Computed values

When BeCdSn2As4 in I-42m is calculated with r2SCAN+rVV10, the net spin moment is 0.00 μB/atom.
When LiH5C3O4 in P21/c is calculated with rev-vdW-DF2, the net spin moment is 0.00 μB/atom.
We ran DFT-r2SCAN on Cs4Ca3F10 in I4/mmm and found that its net spin moment is 0.00 μB/atom.
When η-AuSn4 in Ccce is calculated with r2SCAN+rVV10, the net spin moment is 0.00 μB/atom.
When dipotassium selenide in Pnma is calculated with r2SCAN+rVV10, the net spin moment is 0.00 μB/atom.
We ran r2SCAN0 on KBa7Sr8O16 in C2/m (remark: the magnetic order is undecided) and found that its net spin moment is 0.03 μB/atom.
We ran DFT-r2SCAN on La17MnSn6O36 in P1 (remark: the magnetic order is undecided) and found that its net spin moment is 0.07 μB/atom.
We ran DFT-HSE06 on Cd2ZnTe2Se in Cmc21 and found that its net spin moment is 0.00 μB/atom.
When In4AsSe3 in I4/mmm is calculated with r2SCAN+rVV10, the net spin moment is 0.00 μB/atom.
When platinum(IV) selenide in R-3m is calculated with DFT-r2SCAN, the net spin moment is 0.00 μB/atom.
When Ta3V7Si6 in P-62m is calculated with DFT-r2SCAN, the net spin moment is 0.20 μB/atom.
When HfSnO4 in P2/c is calculated with r2SCANh, the net spin moment is 0.00 μB/atom.
When Ag2SnSe2S in Cmc21 is calculated with DFT-r2SCAN, the net spin moment is 0.00 μB/atom.
When HfPtSi in Pnma is calculated with DFT (LDA), the net spin moment is 0.00 μB/atom.
We ran DFT-r2SCAN on Y3Pd5 in P-62m and found that its net spin moment is 0.00 μB/atom.
When Sc3Mg3In2 in P4/mmm is calculated with r2SCAN+rVV10 (remark: the magnetic order is undecided), the net spin moment is 0.00 μB/atom.
When Er4Cu5P7 in I-42m is calculated with DFT-r2SCAN (remark: 4f moments left out), the net spin moment is 0.00 μB/atom.
When ScZrC2 in R-3m is calculated with DFT-r2SCAN, the net spin moment is 0.00 μB/atom.
We ran r2SCAN+rVV10 on TiTa6W5 in Immm and found that its net spin moment is 0.00 μB/atom.
When MgFe7Co24 in Pm-3m is calculated with DFT-r2SCAN, the net spin moment is 1.93 μB/atom.
We ran DFT-r2SCAN on Dy2ThRu in Pnma (remark: 4f moments left out) and found that its net spin moment is 0.00 μB/atom.
We ran r2SCANh on 2H-LiTaS2 and found that its net spin moment is 0.00 μB/atom.
When Ba2CuO2I in P21/m is calculated with DFT-r2SCAN, the net spin moment is 0.00 μB/atom.
When Mg14AlSb in P-6m2 is calculated with DFT-r2SCAN, the net spin moment is 0.00 μB/atom.
When Nb8Ga in Fmmm is calculated with DFT-r2SCAN, the net spin moment is 0.00 μB/atom.
We ran DFT-r2SCAN on KHg2-type SrAl2 and found that its net spin moment is 0.00 μB/atom.
We ran DFT-r2SCAN on MnCo7 in P-6m2 and found that its net spin moment is 1.98 μB/atom.
We ran DFT-r2SCAN on Ni3In2Se2 in R-3m (remark: the magnetic order is undecided) and found that its net spin moment is 0.04 μB/atom.
When Ni3RhSi4 in P21/m is calculated with DFT-r2SCAN, the net spin moment is 0.00 μB/atom.
When Bi2Te2S in R-3m is calculated with HSE06+D3, the net spin moment is 0.00 μB/atom.
We ran r2SCAN+rVV10 on Y4BiTe3 in I4/mmm and found that its net spin moment is 0.00 μB/atom.
When PbSe2 in I4/mcm is calculated with DFT-PBEsol, the net spin moment is 0.00 μB/atom.